Computed values

GGA-PBE gives CuAu-ordered GaAlN2 [P-4m2] (-0.5% biaxial strain in the (110) plane) a calculated bandgap energy of 2.67 eV.